Calculated properties

compound  space group  system  functional  remark  result
VTi2HfO8  Cm, No. 8  neutral O vacancy (Vac_O) (site 8 of 8), 36-atom cell, from the pure elements  HSE06  -  formation energy E_f 2.9 eV
InBi3Se6(100) surface  Cmc2_1, No. 36  11.5 Å film  PBEsol  -  surface energy 0.4 J/m²
Ga2Cd2Ag2TeSe5  P1, No. 1  -  HSE06  -  ΔHf -0.6 eV atom⁻¹
Fe3B2  P4/mbm  Mn substituting for Fe (4-fold site), 1 in 24  PBEsol  -  electronic DOS in a window of about ±0.4 eV centered on the Fermi energy 0.792 states/eV per atom; DOS spin polarization near EF -17.69 %; total magnetic moment per cell 40.56 Bohr magnetons; maximum site-projected spin moment 1.898 Bohr magnetons
Ni5Rh6  P-1, No. 2  -  r2SCAN  doubtful  ΔHf 0.0 eV atom⁻¹
Zn3CdMgTe5(100) surface  Imm2, No. 44  8.8 Å film  MS2  doubtful: it includes the strain energy of another functional's geometry  surface energy 0.3 J/m²
Sn2BaCs2S4(010) surface  C2/m, No. 12  8.3 Å film  HISS  -  computed lowest direct band-gap energy E_dir 2.280 eV
Ni4TaP2  P4_2/mnm, No. 136  -  r2SCAN  -  ΔHf -0.6 eV atom⁻¹
SnPdHf  P6_3mc, No. 186  neutral Sn-on-Hf antisite defect (Sn_Hf), 36-atom cell  r2SCAN  -  electronic DOS in a window of about ±0.4 eV centered on the Fermi energy 0.261 states/eV per atom
MgCu6Al  P-6m2  neutral Cu vacancy (site 1 of 2), 24-atom cell  PBEsol  -  electronic DOS in a window of about ±0.4 eV centered on the Fermi energy 0.280 states/eV per atom
CoS2Cl2  C2/m, No. 12  -  PBEsol+DMFT  -  highest long-lived on-site d-electron moment in the paramagnetic (PM) phase 0.024 Bohr magnetons; largest instantaneous d-electron local moment 1.255 Bohr magnetons
stannite HgCu2SiTe4  I-42m, No. 121  C-for-Si substitution (C_Si), 1 in 4  PET-MAD-S 1.6+D3(BJ) (machine-learned potential)  -  substitutional energy 3.4 eV
Nb12CuPb3  Fm-3  -  PET-MAD-S 1.6 (machine-learned potential)  -  mean atomic volume 19 Å3/atom
Ti6BSb2  P-62m  Hf substituting for Ti (14-fold site), 1 in 18  LDA  -  electronic DOS in a window of about ±0.4 eV centered on the Fermi energy 0.704 states/eV per atom
CuAuAl2Se4  I-4  -  PBEsol  -  vt (polycrystal) 1.935 km/s; ΘD (elastic) 229.6 K
InZr2N  P6_3/mmc, No. 194  Cd-for-In substitution (Cd_In), 1 in 8  BEEF-vdW  -  electronic DOS in a window of about ±0.4 eV centered on the Fermi energy 0.412 states/eV per atom
Zn4CuMg5  P4/mmm, No. 123  neutral Mg vacancy (V_Mg) (site 3 of 3), 40-atom cell  r2SCAN  -  electronic DOS in a window of about ±0.4 eV centered on the Fermi energy 0.301 states/eV per atom
TiCd2Li2  P4/m, No. 83  -  PBEsol  -  ΔHf 0.0 eV atom⁻¹
Sn2V(101) surface  I4/mcm, No. 140  10.3 Å film  BEEF-vdW  -  electronic DOS in a window of about ±0.2 eV centered on the Fermi energy 0.770 states/eV per atom
Pd5Zn2Si  Pbam  In substituting for Zn, 1 in 8  PBEsol  -  substitutional energy 0.3 eV
TlRuOCl4  C2/m, No. 12  -  r²SCAN+rVV10  -  mean atomic volume 21 Å3/atom
wolframite indium tantalate  P2/c, No. 13  Ge-for-In substitution (Ge_In), 1 in 4  r²SCAN+rVV10  -  substitutional energy 2.5 eV
B2 RhAl  Pm-3m  -  SOGGA  -  Hill-averaged Poisson ratio 0.278; vL (polycrystal) 6.677 km/s; vt (polycrystal) 3.701 km/s; ΘD (elastic) 521.5 K
Ni5Ge(100) surface  C2/m, No. 12  3.7 Å film  HISS  doubtful: it includes the strain energy of another functional's geometry  surface energy 1.5 J/m²